First-principles data

r2SCAN predicts that Mo3WN2 (space group Pmm2) (+2% uniaxial strain along [001], other dimensions held) has a wavenumber of the lowest-lying optical phonon at the Brillouin zone centre (negative if imaginary) of 122.5 1/cm. HSE06 predicts that ordered Ba0.2Sr0.8Te (space group C2/m) has a calculated energy band gap of 2.31 eV. MACE-MPA-0 (machine-learned potential) gives HfFe2CaO6 (space group R3) (remark: not the ground state) an incompressibility of 138 GPa. MACE-MPA-0+D3(BJ) (machine-learned potential) gives ordered Si0.75Ge0.25O2 (space group P1) (remark: doubtful) a mixing energy relative to SiO2 and GeO2 in the I-4 structure of 9.640 meV per atom. PBEsol predicts that Ti2GaC (space group R3m) has a formation energy from the elements of -0.81 eV atom⁻¹. HSE06 predicts that Ti2BiLiO6 (space group P4mm) has a volume of 12.8 Å³/atom. PET-OMAD-S (machine-learned potential) predicts that Ga6PAs4Sb (space group Pmm2) has an incompressibility of 63 GPa. r2SCAN gives Mg2NaCsP2 (space group P4mm) an a of 4.370 Å, a lattice parameter c of 8.545 Å, a crystallographic density D_x of 2.711 g/cm³ and a mean NN distance of 2.857 Å.